First-principles data

Task: estimate the r2SCAN + T-matrix and Boltzmann transport result for the Pt(Si) defect in 4H-SiC in P6_3mc (hexagonal Si position in the 4H lattice, charge q = -1, 3 unpaired e⁻, free-carrier scattering omitted, defects at 1E20/cm3, directional avg.) (remark: this method missed its lab check on dopants that give free carriers; leaves out scattering by the defect's spin or reorientation).
Answer: lattice thermal conductivity at 300 K (with only the defect's mass change) 137 W/(m K)

Q: What does r2SCAN+rVV10 give for a regular Si-Si bond site in the near-interface region of SiO2 on (001)-oriented Si0.5Ge0.5 pseudomorphically strained to Si (1.6 Å into the Si0.5Ge0.5 from interface 1, total charge 0, reaction: Si-Si + HF → Si-F + H-Si) (remark: one path at one site in one model; not checked against measurements)?
A: The forward barrier is 1.88 eV.

Task: estimate the LAK on r2SCAN geometries result for an O atom (bonded to 2 Ga and 1 Zn; 2.72 Å from the defect) at an O vacancy (charge +2; the missing O was bonded to 1 In, 2 Ga and 1 Zn; nearest metals Ga at 2.1 Å, Ga at 2.2 Å, In at 2.5 Å, Zn at 2.8 Å and Ga at 3.7 Å) in amorphous InGaZnO4 with a low mass density of 5.53 g cm⁻³ (remark: such values missed their lab check; a learned potential made the glass).
Answer: quadrupole coupling C_Q of ¹⁷O 4.72 MHz

Task: estimate the r2SCAN + T-matrix and Boltzmann transport result for C on O's site in monoclinic HfO2 in P21/c (threefold O site, charge +4, C relaxed off the site, like an interstitial beside a vacancy, no free-carrier scattering, 1e20 defects/cm³, axes a < b < c) (remark: this method missed its lab check on dopants that give free carriers; the defect's scattering is probably a little low; the host's anharmonic force constants fit less well than usual).
Answer: lattice thermal conductivity at 300 K (along a) 9.13 W/(m K), lattice thermal conductivity at 300 K (along b) 9.88 W/(m K) and lattice thermal conductivity at 300 K (perpendicular to a and b) 8.04 W/(m K)

Task: estimate the HISS result for the Bi(In) defect in cubic In2O3 (In site in a shell of 6 O, mean radius 2.19 Å, charge states +1 and 0 with net moments of 1 μB and 0 μB respectively) (remark: such values missed their lab check).
Answer: relaxation energy (charge +1, from the geometry of charge 0) 0.90 eV, Huang Rhys factor (charge +1, from the geometry of charge 0) 16, effective phonon energy (charge +1, along the +1/0 configuration coordinate) 51 meV, relaxation energy (charge 0, from the geometry of charge +1) 0.93 eV, Huang Rhys factor (charge 0, from the geometry of charge +1) 17 and effective phonon energy (charge 0, along the +1/0 configuration coordinate) 51 meV

Q: What does ωB97M-V/SMD//B3LYP-D4 with no outer waters and a literature proton hydration energy give for the aqueous half-reaction [Cu(C2H6O7P2)(H2O)3] + e⁻ ⇌ [Cu(C2H6O7P2)(H2O)]⁻ + 2 H2O (ligand, in any protonation state: 1-hydroxyethane-1,1-diphosphonate) (remark: this method missed its lab check; the method's mean absolute error on like measurements is 0.49 V)?
A: The standard reduction potential vs SHE is 0.34 V.

Task: estimate the HSE06 result for the Au(Al) defect in ordered In0.125Al0.875N in Cm (chemically ordered alloy, 4b site, 4 N neighbors, mean bond length 1.90 Å).
Answer: lowest stable charge -2 e

Task: estimate the binary-encounter-Bethe (BEB) theory on Hartree-Fock orbitals with an ωB97M-V threshold result for gaseous SiMe(OMe)3 (name: trimethoxy(methyl)silane) (remark: not checked against measurements).
Answer: total electron-impact ionization cross section at 100 eV 17.6 Å², total electron-impact ionization cross section at 200 eV 14.5 Å², total electron-impact ionization cross section at 500 eV 8.75 Å² and total electron-impact ionization cross section at 1000 eV 5.36 Å²